{"compound": "rhombohedral PtSe2", "space_group": "No. 166", "system": "2D form, 3-layer slab", "method": "vdW-DF", "calculated direct band gap [eV]": 1.134}
{"compound": "orthorhombic ordered CdSe0.25Te0.75", "space_group": "No. 38", "method": "LDA", "bulk elastic modulus [GPa]": 47}
{"compound": "Mg2Ir2Al", "space_group": "Immm", "system": "(100) surface, 7.8 Å film", "method": "PBEsol", "surface energy γ [J/m2]": 1.94}
{"compound": "monoclinic Ti2HfMg3N6", "space_group": "No. 12", "system": "(0 1 0) facet, thickness t = 13.8 Å", "method": "HSE06", "calculated direct band gap [eV]": 1.718}
{"compound": "tetragonal CdCu2GeTe4", "space_group": "No. 121", "system": "substitutional nickel on the copper site (Ni_Cu), 1/8 substitution", "method": "PBEsol", "remark": "doubtful", "M_tot per cell [μ_B]": 0.237, "largest local magnetic moment (spin contribution) [μ_B]": 0.120}
{"compound": "MgTi2C", "space_group": "R-3m", "system": "(11-20) surface, 9.2 Å film", "method": "HSE06", "calculated electronic band gap [eV]": 0.00}
{"compound": "ZrSe3", "space_group": "P21/m", "system": "Pt substituting for Zr, 25% Pt", "method": "r²SCAN+rVV10", "unit cell dimension a [Å]": 5.496, "unit cell dimension b [Å]": 3.752, "cell length c [Å]": 9.569, "mean dopant-site bond length (CN = 8) [Å]": 2.838, "volumetric strain based on volume per atom [%]": 1.590}
{"compound": "orthorhombic Al3Ti2Hf2", "space_group": "No. 65", "method": "r²SCAN", "unit cell dimension a [Å]": 5.248, "unit cell dimension b [Å]": 9.090, "cell length c [Å]": 5.154}
{"compound": "monoclinic Sc4SiAsS2", "space_group": "No. 10", "system": "neutral arsenic-site vacancy (V_As), 32-atom supercell", "method": "PBEsol", "N(E) within ~0.4 eV of E_F [states/eV per atom]": 0.356}
{"compound": "triclinic Pd5S", "space_group": "No. 2", "method": "r²SCAN", "elastic-constant Debye temperature T_D [K]": 254.7}
{"compound": "tetragonal SnPd2BaSb", "space_group": "No. 129", "system": "(1 0 0) facet, thickness t = 7.0 Å", "method": "HSE06", "work function [eV]": 3.52}
{"compound": "rhombohedral Zn6CdTe7", "space_group": "No. 160", "method": "r²SCAN", "unit cell dimension a [Å]": 4.362, "cell length c [Å]": 75.12}